Calculated properties

the gas-phase oxidative addition PtCl2(CO)2 + HF → PtHCl2F(CO)2 by ωB97X-D3(BJ) → Hirshfeld charge of Pt in the first reactant 0.33 e, reacting F-H bond distance in reactant 2 0.93 Å, MBO(F–H) for the reacting bond in the second reactant 0.97, q_Hirshfeld(F) in reactant 2 -0.22 e
gas-phase oxidative addition Pt(CH3)2(cod) + H2S → PtH(CH3)2(cod)(SH), cod: 1,5-cyclooctadiene by ωB97X-D3(BJ) → Hirshfeld charge of Pt in the first reactant 0.36 e, reacting S-H bond distance in reactant 2 1.34 Å, MBO(S–H) for the reacting bond in the second reactant 0.99, q_Hirshfeld(S) in reactant 2 -0.13 e
homogeneous gas reaction in which PtCl2(CO) oxidatively adds Cl2 to afford PtCl4(CO) by ωB97X-D3(BJ) → Hirshfeld charge of Pt in the first reactant 0.41 e, length of the Cl-Cl bond of the second reactant that undergoes reaction 1.98 Å, Cl–Cl Mayer BO (reacting bond of reactant 2) 1.10, second reactant's Hirshfeld charge on the reaction-site chlorine atom 0 e